Compound; Symmetry; System; Method; Remark; Result; observed
KGa₃SnP₄; P3m1, no. 156; -; DFT-HSE06; -; calculated Eg^dir 1.64 eV; -
Sr₆Ca₂ScO₉; P3̄1m, no. 162; -; DFT-r2SCAN; -; B0 106 GPa; -
SiS₂F₁₂; R3̄, no. 148; -; HSE06+D3; -; enthalpy of formation -2.23 eV/atom; -
V₂O₃F; Cmcm, no. 63; -; r2SCAN+U; -; B0 143 GPa; -
AlSi₂As; R3m, no. 160; -; DFT-r2SCAN; -; cell volume per atom 21.5 Å³/atom; -
Sr₂Te₇O₁₆; P1, no. 1; -; DFT-r2SCAN; -; magnetization M 0.00 μB/atom; -
post-perovskite CaPtO₃; -; -; DFT-HSE06; -; magnetization M 0.00 μB/atom; -
Mg₄Nb₂WO₁₂; R3̄, no. 148; -; DFT-r2SCAN; -; enthalpy of formation -2.86 eV/atom; -
HfZr₅C₆; C2/m, no. 12; -; DFT-r2SCAN; -; magnetization M 0.00 μB/atom; -
BeB2N2; P3m1; -; DFT-r2SCAN; -; B0 284 GPa; -
Mg₂Cr₃VO₈; R3̄m, no. 166; temperature: 600; r2SCAN+U; without scattering by spins; "largest eigenvalue of κ_lat (r2SCAN+U, phonon BTE, T = 600 K) 17.38 W/(m K); κl,avg (600 K, isotopically pure, BTE, r²SCAN+U) 16.78 W/(m K); lattice thermal conductivity along the a axis at 600 K from the Boltzmann transport equation with r2SCAN+U 17.01 W/(m K); lattice thermal conductivity along the b axis at 600 K (BTE, r2SCAN+U) 17.38 W/(m K); r²SCAN+U Boltzmann transport lattice thermal conductivity κ_lat along [001] at 600 K 15.47 W/(m K)"; -
Tl2Zn3Se4; P2/c; -; DFT-HSE06; -; calculated electronic band gap 1.91 eV; -
Rb₂Zn₂P₂Cl; I4/mmm, no. 139; (001) surface plane; DFT-PBEsol; -; surface energy γ 0.33 J/m^2; -
ScMn2Co4Ga; P4/mmm; (111) surface; DFT-r2SCAN; -; surface energy γ 1.96 J/m^2; -
ZnTiMoO₆; P3, no. 143; -; r2SCANh; -; enthalpy of formation -2.35 eV/atom; -
Ba3LaAgMn2O9; P321; -; DFT-r2SCAN; -; enthalpy of formation -2.55 eV/atom; -
Mn₄FeGe₃N₈; P4̄, no. 81; -; DFT-r2SCAN; -; magnetization M 0.25 μB/atom; -
1T-GeS2; P-3m1; -; DFT-HSE06; -; calculated Eg^dir 2.00 eV; -
Ni₄InO₈; R3̄m, no. 166; -; DFT-r2SCAN; the magnetic order is undecided; magnetization M 0.00 μB/atom; -
MgZn₃Sb₄; Pc, no. 7; -; r2SCAN+rVV10; -; enthalpy of formation -0.12 eV/atom; -
AgCd₃; Pm3̄m, no. 221; -; DFT-r2SCAN; -; "rms group velocity of electrons at the Fermi energy 14.04 10⁵ m/s; ħω_p,a 9.03 eV; Drude plasma frequency for E ∥ b 9.03 eV; ωp,c 9.03 eV"; -
Sn₂Se₃; P3̄m1, no. 164; -; r2SCAN, for the best-conducting or the mean polarisation; -; lowest plasmon energy ħω_p (highest-conductivity or averaged polarization) 1.37 eV; -
NaLi₂Ti₄O₈; P4̄m2, no. 115; -; DFT-r2SCAN; -; cell volume per atom 9.6 Å³/atom; -
SrRu2O6; P-31m; -; Boltzmann equation in the hybrid HSE06; without scattering by spins; "κph anisotropy ratio (max/min, 300 K, HSE06-BTE) 2.39; lattice thermal conductivity along the least conductive direction at room temperature (BTE, HSE06) 4.10 W/(m K); mean phonon thermal conductivity at room temperature from Boltzmann transport with the HSE06 hybrid functional 7.91 W/(m K)"; -
KIr₂O₄; P2₁/m, no. 11; double counting: following, bands: r2scan, kelvin: 600; r2SCAN+DMFT at 600 K; -; "relative resistivity variation (assumed scattering rate 1/τ → 0.1/τ) 38 %; paramagnetic DMFT electronic thermal conductivity at 600 K 1.6 W/(m K)"; -
chalcopyrite ZnSiP₂; I4̄2d, no. 122; -; r2SCAN+rVV10; -; "mass density 3.44 g/cm3; decomposition energy ΔEd (compound minus competing phases) -161 meV/atom; cohesive energy 3.79 eV/atom"; density 3.39 g/cm³ (X-ray)
HfTaCo4; F-43m; -; DFT-r2SCAN; -; "mass density 12.48 g/cm3; decomposition energy ΔEd (compound minus competing phases) 78 meV/atom; cohesive energy 5.69 eV/atom; density of states at the Fermi level 0.80 per eV per atom"; -
CuTiF6; P-1; -; r2SCAN+U; -; mass density 3.70 g/cm3; -
RhGa₃; Cmcm, no. 63; spin-orbit: if heavy; anisotropic Eliashberg theory in r2SCAN; -; superconducting transition temperature from anisotropic Eliashberg theory in r2SCAN, including any correction for spin-orbit coupling 1.7 K; -
AuBTe₂; I4̄2d, no. 122; -; HSE06+D3; -; "optical dielectric constant 11.92; lowest optical phonon frequency at Γ 20 cm⁻¹; ω_max(Γ) with LO–TO splitting 561 cm⁻¹"; -
Po2Te; C2; -; DFT-r2SCAN; -; magnetization M 0.00 μB/atom; -
Ca2Zr3O8; C2/m; -; DFT-r2SCAN; -; "rigidity modulus 52 GPa; elastic modulus (E) 136 GPa"; -